Calculated properties

When a Ga atom (bonded to 6 O; to 5 O without the defect; 3.75 Å from the defect) at an O vacancy holding one H (charge -1; as H on metal; the missing O was bonded to 3 Ga; nearest metals Ga at 1.7 Å, Ga at 1.9 Å, Ga at 2.2 Å, Ga at 2.7 Å and Ga at 3.2 Å) in amorphous-phase Ga2O3 is calculated with LAK on r2SCAN geometries (remark: such values missed their lab check; a learned potential made the glass; metals trap two of the electrons, and in HSE06 such forms are almost never as stable as charge +1), the C_Q(⁷¹Ga) is 22.8 MHz.
When the gas-phase dissociation VO(OiPr)2⁺ → VO(OiPr)⁺ + OiPr is calculated with ωB97M-V//ωB97X-D3(BJ) (remark: not checked against measurements), the dissociation energy (T = 0 K) is 3.89 eV.
We ran DFT-PBEsol on chromium incorporated on the indium sublattice (CrIn) in c-In2O3 (C2-symmetric In site, charge +1, 2 unpaired electrons) and found that its Cr–O distance to the 2 nearest O neighbors is 1.90 Å, its stretching force constant between chromium and each of its 2 nearest oxygen atoms is 3.9 eV/Å², its distance from Cr to each of its 3rd to 4th closest O neighbors is 1.92 Å, its Cr–O stretching force constant for the 3rd to 4th nearest O atoms is 3.5 eV/Å², its Cr–O distance (5th to 6th nearest O atoms) is 2.10 Å and its Cr–O stretching force constant for the 5th to 6th nearest O atoms is 0.6 eV/Å².
When the gas-phase dissociation RuMeCl3 → RuMeCl2 + Cl is calculated with ωB97M-V//ωB97X-D3(BJ) (remark: not checked against measurements; a ground state's spin is unsure), the bond strength (BDE, 0 K) is 2.50 eV.
We ran transition-state theory on HSE06-D3(BJ)//r2SCAN+rVV10 on the reaction OH* + BuSH → SBu* + H2O (BuSH = butanethiol) on amorphous TiO2 with 4.1 OH per nm² (1.46 nm² cell, gas at 10 Pa) (remark: not checked against measurements; one patch of a glass that a learned potential made) and found that its activation energy from the local Arrhenius slope for gaseous product desorption at 250 °C is 0.64 eV and its lg(k_des/s⁻¹) for gaseous product desorption, T = 250 °C is 10.6.
When the removal of one surface atom as H2O(g) on α-cristobalite SiO2(101) surface carrying 4.9 fluorine atoms per nm² that has then adsorbed 4.9 HF per nm² (periodic surface cell, 1.63 nm² in area) is calculated with r2SCAN+rVV10 (remark: not checked against measurements; a rebuilt layer, which a real surface needn't reach; an upper bound), the removal energy at the easiest site found, with any ligands taken from the surface is 0.37 eV.
We ran vdW-DF2 on hexafluoroacetylacetone (enol) adsorbed on bare RuO2(110) (adsorbed as the whole molecule, 0.85 per square nanometre) (remark: at best metastable, as a reacted form is lower in r2SCAN+rVV10) and found that its minimum O-Ru distance between adsorbate O and surface Ru is 2.04 Å.
We ran ωB97X-D3(BJ) on gaseous GaCl3(OH2)⁺ (doublet, cation of: aquatrichlorogallium) and found that its maximum Hirshfeld atomic spin population for Cl is 0.50 and its Hirshfeld spin population on the aqua ligand is 0.0.
We ran DFT-PBEsol on the Σ3 (111)[1-10] symmetric tilt CSL boundary in CsCl-type IrAl with Al substituted by Ti (one solute per 0.62 nm² of boundary area) (remark: not checked against measurements; the fracture surfaces are metastable) and found that its Rice-Wang strengthening energy per solute atom (positive = strengthening, negative = embrittling), solute left at its as-cleaved site is 0.79 eV.
When an In atom (bonded to 4 O; to 5 O without the defect; 2.03 Å from the defect) at an O vacancy holding one H (charge -1; as H on metal; the missing O was bonded to 1 In, 1 Ga and 2 Zn; nearest metals Zn at 1.6 Å, In at 2.0 Å, In at 2.2 Å, Zn at 2.3 Å and Ga at 3.0 Å) in amorphous In-Ga-Zn oxide (In:Ga:Zn = 4:2:3) is calculated with LAK on r2SCAN geometries (remark: such values missed their lab check, which had only other elements; a learned potential made the glass; it may ionize in a larger cell; metals trap two of the electrons, and in HSE06 such forms are almost never as stable as charge +1), the ¹¹⁵In quadrupole coupling C_Q (eQV_zz/h) is -83 MHz.
When a C atom (bonded to H and 2 C; one of 5 alike) of intact adsorbed aniline on F-terminated m-HfO2(-111) (18.3 F nm⁻²) (0.76 nm⁻² coverage) is calculated with PBEsol ΔSCF on r2SCAN+rVV10 geometries (remark: not checked against measurements; the surface is metastable, as it has a lower form; a bond of the surface opens), the core-level C 1s binding-energy shift (relative to C bonded to H and 2 C in gaseous aniline, 1.39 and 1.40 Å from its heavy neighbours) is 0.80 eV.
We ran r2SCAN ΔSCF on r2SCAN+rVV10 geometries on a Cl atom (bonded to Al and 2 Ni of the surface) of adsorbed atomic Cl on clean (110)-oriented NiAl surface (1.08 nm⁻² coverage) (remark: its lab check passed, but had no case like this) and found that its binding energy of the Cl 2p3/2 photoemission line (zero at the Fermi level, calibrated using one measured line) is 198.86 eV.
When the reaction [C5H7O2]* + Mo(CO)6 → [C5H7O2]Mo(CO)5* + CO at a full inhibitor layer of acetylacetone (enol) (bound by Hacac + NH2* → C5H7O2* + NH3; 3.4 per nm²), less one molecule per cell, on non-crystalline Si3N4 with 4.3 surface NH2 and 4.3 surface NH per square nanometer (1.16 nm² of surface per supercell) is calculated with rev-vdW-DF2//r2SCAN+rVV10 (remark: not checked against measurements; its edge-sharing tetrahedra may be unusually reactive; one patch of a glass that a learned potential made; the slab has a lower form), the ΔE_rxn (separated reactants → adsorbed products) is 0.01 eV and the reaction energy to the fully separated products, referenced to the separated reactants is 0.14 eV.
We ran DFT-r2SCAN on a Zn atom (bonded to 5 O; 3.62 Å from the defect) at an O vacancy holding one H (charge +1; as H on metal; the missing O was bonded to 1 In, 1 Ga and 2 Zn; nearest metals Ga at 1.9 Å, Zn at 2.0 Å, Zn at 2.4 Å, In at 2.8 Å and Zn at 3.6 Å) in amorphous phase of In-Ga-Zn-O with 1:3:6 cation stoichiometry (remark: such values missed their lab check; a learned potential made the glass) and found that its ⁶⁷Zn NQCC (C_Q) is 17.1 MHz and its η (EFG) is 0.18.
We ran HSE06 on r2SCAN geometries on a Ga atom (bonded to 4 O at 1.79 to 1.88 Å) in InGaZnO4 quenched into the amorphous state at 3 K ps⁻¹ (defect-free, melt-quenched sample 7) (remark: such values missed their lab check; a learned potential made the glass) and found that its C_Q(⁷¹Ga) is -18.5 MHz.
When the gas-phase electron-impact dissociative ionization e + FeOF → FeF⁺ + O + 2e is calculated with r2SCAN-D4//ωB97X-D3(BJ) (remark: not checked against measurements; a ground state's spin is unsure), the reaction threshold energy from thermochemistry at 0 K is 13.21 eV.
We ran DFT-r2SCAN on Ru-substituting Cl at the [001] symmetric tilt Σ5 (210) grain boundary in CsCl-type RuAl (solute at its minimum-energy site, area per solute 1.19 nm²) and found that its distance between the chlorine solute and its closest ruthenium neighbor is 2.33 Å, its distance between the chlorine solute and its closest aluminum neighbor is 2.65 Å, its Bader charge of solute Cl is -0.62 e and its site volume of the Cl solute from Voronoi tessellation is 14.6 Å^3.
We ran r2SCAN-D4//ωB97X-D3(BJ) on the gas-phase ion-pair formation e⁻ + GaMe2(iPr) → GaMe(iPr)⁺ + CH3⁻ + e⁻ (remark: not checked against measurements) and found that its reaction threshold energy from thermochemistry at 0 K is 8.93 eV.
We ran r2SCAN-D4//ωB97X-D3(BJ) on the gas-phase ion-pair formation e⁻ + SiF2(OEt) → SiF(OEt)⁺ + F⁻ + e⁻ (remark: not checked against measurements) and found that its reaction threshold energy from thermochemistry at 0 K is 10.50 eV.
We ran HSE06 on r2SCAN geometries on an O atom (bonded to 1 In and 2 Ga; 2.73 Å from the defect) at an O vacancy holding two H (charge +2; as one H on metal and a hydroxyl; the missing O was bonded to 1 In and 2 Ga; nearest metals Ga at 1.8 Å, Ga at 1.9 Å, In at 2.4 Å, Ga at 3.4 Å and In at 3.8 Å) in amorphous indium gallium oxide with an atomic In:Ga ratio of 1:1 (remark: such values missed their lab check; a learned potential made the glass) and found that its C_Q (e²qQ/h) of ¹⁷O is 4.44 MHz.
When an In dangling bond (backed by two As and one O) near the interface of HfO2 on In-terminated InAs(001) (0.3 Å into the InAs from interface 1, the upper cation-terminated (001) face of InAs against HfO2, total charge 0, reaction: In• + HF → In-F + H) is calculated with r2SCAN+rVV10 (remark: one path at one site in one model; the released atom ends up bonded, not free; not checked against measurements), the Ea (forward) is 0.41 eV, the backward barrier is 0.79 eV and the energy of reaction (final minus initial state) is -0.38 eV.
When a nickel interstitial (Ni_i) in tetragonal MoSi2 (I4/mmm) is calculated with RPBE on r2SCAN geometries (remark: not checked against measurements; may not be converged with the cell's size), the solution energy of Ni relative to bulk Ni is 1.70 eV.
When one H atom captured by the Si monovacancy in orthorhombic NiSi (Pnma) (H adjacent to 3 Ni) is calculated with DFT-r2SCAN (remark: rough, from a coarse k-mesh), the relaxation volume is -4.0 Å^3.
When an isolated neutral Y–In atom pair (spin treatment: unrestricted, state: lowest found) is calculated with scalar-relativistic r2SCAN, the ⟨S²⟩ value at R = 0.7 Å is 6.01, the ⟨S²⟩ value at R = 0.8 Å is 2.01, the ⟨S²⟩ value at R = 0.9 Å is 2.01, the ⟨S²⟩ value at R = 1 Å is 2.01, the ⟨S²⟩ value at R = 1.1 Å is 2.01 and the ⟨S²⟩ value at R = 1.2 Å is 2.01.
We ran RPBE//rev-vdW-DF2 on Co(CH3C(O)CHC(CH2)O)(acac) adsorbed on Co(0001) (acac: acetylacetonate) (remark: the same calculation in rev-vdW-DF2 missed its lab check) and found that its formation energy taking Co(s), CH4(g), H2O(g) and H2(g) as the reference states is 14.60 eV.
We ran DFT-r2SCAN on an O atom (neighbours Ga at 1.84 Å (which has 4 O), Ga at 1.87 Å (5 O), Zn at 2.08 Å (4 O), Zn at 2.17 Å (5 O); 2.47 Å from the defect) at an O vacancy (charge +2; the missing O was bonded to 3 Ga; nearest metals Ga at 2.4 Å, Ga at 2.5 Å, Ga at 2.6 Å, Ga at 2.8 Å and Zn at 3.0 Å) in amorphous gallium zinc oxide with an atomic Ga:Zn ratio of 2:1 (remark: such values missed their lab check; a learned potential made the glass; includes a lasting rearrangement of the glass) and found that its C_Q (e²qQ/h) of ¹⁷O is 3.19 MHz and its η (EFG) is 0.27.
When a V_O filled by one H in amorphous In-Zn-O, In:Zn = 1:5 (q = 0, H–Zn = 1.75 and 1.87 Å, nearest O at 2.94 Å from H) is calculated with DFT-r2SCAN (remark: a learned potential made the glass), the Bader charge of H is -0.46 e.
We ran transition-state theory on r2SCAN+rVV10 on bis(ethylcyclopentadienyl)ruthenium adsorbed on amorphous Al2O3 with 7.2 OH per nm² (1.11 nm² cell, gas at 10 Pa) (remark: not checked against measurements; includes a surface proton's move; one patch of a glass that a learned potential made; the slab has a lower form) and found that its log10 of the equilibrium site occupancy (fraction of sites) by the intact molecule at 250 °C, neglecting reactions is -3.7.
We ran DFT (LDA) on P21/c-ZrO2 (σij = 0 for all components) and found that its short lattice constant of the pseudocubic cell is 5.085 Å, its intermediate pseudocubic lattice parameter is 5.182 Å and its longest pseudocubic lattice constant is 5.241 Å.
We ran TASK on r2SCAN geometries on C2/m β-Ga2O3 with 2.78% H-for-O substitution (1.6×10²¹ dopants per cm³) (neutral dopants periodically arranged on Cs sites adjoining 3 Ga (including 1 tetrahedral), undoped lattice constants from r2SCAN, SOC omitted) (remark: not checked against measurements; another form is close in energy, and other methods may prefer it) and found that its doping-induced valence band edge shift (aligned at the host cores) is -0.048 eV, its band-unfolding weight of the VBM state is 90 %, its H character at the top of the valence band is 0.0 %, its ΔE_CBM (doped minus undoped, host cores aligned) is 0.109 eV, its band-unfolding weight of the CBM state is 93 % and its percentage contribution of hydrogen to the conduction band minimum (CBM) is 1.4 %.
We ran PBEsol on r2SCAN+rVV10 geometries on an m-HfO2 (-111) slab in vacuum (P21/c, 6 cation layers) (bare, doped with 1 La for Hf and 1 interstitial H per 44 Å² cell, dopants in the outermost cation layer) (remark: the same calculation in r2SCAN+rVV10 missed its lab check) and found that its ΔE_seg referenced to the film's central layers (negative if exothermic) is -2.661 eV per La.
We ran scalar-relativistic PBE0 on an isolated neutral Rb–Pt atom pair (lowest state found, referenced to the free atoms) (remark: not checked against measurements) and found that its interatomic potential at 0.35 Å is 9800.5 eV, its interatomic potential at 0.4 Å is 6753.1 eV, its interatomic potential at 0.45 Å is 4754.7 eV, its interatomic potential at 0.5 Å is 3373.8 eV, its interatomic potential at 0.6 Å is 1795.7 eV and its interatomic potential at 0.7 Å is 1036.7 eV.